Computed values

| formula | space group | case | theory | result |
|---|---|---|---|---|
| (100) ordered Sn0.5Si0.5O2 surface | #113 | film thickness 8.9 Å | PET-OMat-S (machine-learned potential) | surface energy 0.75 J m-2 |
| NbWSe4 | P-6m2 | neutral Nb vacancy, 24-atom cell | GFN1-xTB (tight binding) | D(E) averaged from about 0.4 eV below to about 0.4 eV above EF 0.579 states/eV per atom |